Calculated properties

Task: estimate the r2SCAN meta-GGA result for V(Se) (q = 0) (next to 1 Ag and 3 Mo) in Chevrel-phase Mo6AgSe8 (30-atom supercell, referenced to the pure elements).
Answer: defect formation enthalpy ΔHf 2.33 eV

Task: estimate the PET-OMat-S (machine-learned potential) result for the (001) surface plane of magnesium hafnium sulfide (MgHf2S4) [C2/m] (11.0 Å thick).
Answer: E_surf 1.55 J m⁻²

Task: estimate the HSE06 hybrid DFT result for the (100) surface plane of iridium germanide (IrGe) [Pnma] (5.6 Å thick) (remark: doubtful).
Answer: density of states within about 0.2 eV of the Fermi energy 0.390 states/eV per atom

Task: estimate the optB88-vdW result for As substituting for Te (site 1 of 4) in HfTiSe2Te2 [P3m1] (1 in 12) (remark: doubtful: it includes the strain energy of another functional's geometry).
Answer: energy of substitution 0.60 eV